First-principles data

Compound  Symmetry  System  Theory  Remark  Result
ZrV2N  P4/nmm  -  r2SCAN  -  volume 13.3 A^3/atom
HgGe2O5  P-1  -  r2SCAN  -  ρ 7.54 g/cm3; E_hull (compound itself excluded from the hull) 38 meV/atom; crystal binding energy relative to isolated atoms 4.23 eV atom⁻¹
CaCu9Si2(110) surface  I4_1/amd  -  r2SCAN  -  surface energy per unit area 1.39 J m-2
Hg3ZnTe4(001) surface  I-42m  -  r²SCAN+rVV10  -  surface energy per unit area 0.26 J m-2
GdAuTe2  P-42_1m  -  r²SCAN+rVV10  -  E_f -0.99 eV atom⁻¹
Fe4Co3Si3  R3m  -  r2SCAN  -  computed band-gap energy 0.00 eV
MgCdZn2O4(120) surface  Pmn2_1  -  r2SCAN  -  surface energy per unit area 1.16 J m-2
Y3Ni  Pnma  (010) surface  RPBE  -  adsorption energy of intact H2O (RPBE) -0.72 eV
VOBr  Pmmn  -  r²SCAN+U+rVV10  -  E_f -1.87 eV atom⁻¹
La6BiSe3  P2_1/m  -  r2SCAN  the magnetic order is undecided  net spin moment 0.14 μB per atom
Ba7Pb(O2)8  I4mm  -  PBE0  -  volume 16.5 A^3/atom
Zr5Ti7O24  Pc  interstitial F  the study of a defect (r²SCAN, against HSE06's band edges)  -  energy of formation of the defect with the Fermi energy at the gap centre, in the growth limit that favours it 1.63 eV; interstitial E_f at E_F = E_g/2 (elemental chemical potential) -1.17 eV